Computed values

crystal, space group, functional, real part of the dielectric function at 633 nm, imaginary part of the dielectric constant at a wavelength of 633 nm
IrPt4Rh5, No. 123, r2SCAN meta-GGA, -31, 28
Al4CoPr, No. 51, r2SCAN meta-GGA, 2.3, 24
PdPt5Zn2, No. 55, r2SCAN meta-GGA, -8.0, 25
AlAu6Cu2, No. 136, r2SCAN meta-GGA, -13, 6.0
ScZr9In2, P4/mmm, r2SCAN meta-GGA, -6.2, 22
AgCa6In5, No. 10, r2SCAN meta-GGA, -6.7, 11
Ga7La2Pd, No. 99, r2SCAN meta-GGA, -4.8, 28
Zr2CoAg, P4/mmm, r2SCAN meta-GGA, -1.8, 15